formula  symmetry  system  theory  remark  result
MgSnBi2  R3m  neutral Bi vacancy (next to 3 Mg and 1 Sn), 28-atom cell, from the pure elements  DFT-PBE  -  E$_{form}$ 0.72 eV
CrB-type SrSi  Cmcm  (001) surface, thickness t = 10.1 Å  DFT-PBE  doubtful  DOS near E$_F$ (about ±0.2 eV) 0.338 states/eV per atom
yttrium scandium aluminum nitride YSc$_3$AlN$_5$  Cm  -  revTPSS  doubtful: it includes the strain energy of another functional's geometry  ΔE$_{mix}$ vs. I4/m YSc$_4$N$_5$ and I4/m YAl$_4$N$_5$ 63.33 meV atom⁻¹
magnesium hafnium oxide MgHfO$_3$  R3c  -  GW (G₀W₀@PBEsol)  doubtful: the step to a band edge, which was taken from another method's bands, may not hold here  computed E$_{gap}$ 7.06 eV
ReSTe  R3m  sheet, 1 layer  PBE+D3(BJ)  doubtful  electron work function 4.64 eV
NbWS2Se2  P3m1  Cl substituting for Se (next to 3 Nb), 12.5% Cl  vdW-DF-cx  -  DOS near E$_F$ (about ±0.4 eV) 0.298 states/eV per atom
HfSnGe2O8  I-4m2  -  MACE-MPA-0 (machine-learned potential)  -  Hill shear modulus 74.63 GPa; VRH Young's modulus 198.1 GPa; elastic stiffness coefficient c$_{11}$ 325.5 GPa; elastic stiffness coefficient c$_{12}$ 77.81 GPa; elastic stiffness coefficient c$_{13}$ 133.8 GPa; elastic stiffness coefficient c$_{33}$ 405.1 GPa
VO2  -  (100) film, about 9 Å thick  DFT (LDA)  -  net magnetic moment μ 0.32 μ_B/atom
ordered Zr$_{0.5}$Ti$_{0.5}$Si  Pmn2$_1$  (100) surface, thickness t = 7.5 Å  DFT-PBEsol  -  DOS near E$_F$ (about ±0.2 eV) 0.602 states/eV per atom
B20 NiSi  -  (001) surface, thickness t = 6.7 Å  DFT-PBEsol  -  surface energy σ 1.12 J m⁻²
ordered Ge$_{0.125}$Si$_{0.875}$  C2/m  -  DFT-PBEsol  -  lattice parameter a 25.35 Å; lattice parameter b 3.869 Å; c lattice constant 6.695 Å
SiC$_2$  P$\bar{3}$m1  (11$\bar{2}$0) surface, thickness t = 8.7 Å  DFT-PBE  -  electron work function 4.75 eV
intermetallic Pt$_2$AgZn  P4/mmm  (110) surface, thickness t = 8.1 Å  DFT-PBE  -  electron work function 4.84 eV
SnPtS$_2$Se$_2$  Pm  ultrathin sheet, 2-layer stack  MACE-MPA-0+D3(BJ) (machine-learned potential)  -  energy of cleavage 0.50 J m⁻²
scandium gallium aluminum nitride Sc$_2$GaAlN$_4$  I$\bar{4}$  neutral V$_{Sc}$ center (site 2 of 2), 32-atom cell, chemical potentials of the pure elements  SevenNet-0+D3(BJ) (machine-learned potential)  -  E$_{form}$ 9.29 eV
GeSb2Se2Te2  R3m  sheet, 1 layer  DFT-HSE06  doubtful  ionisation energy 5.91 eV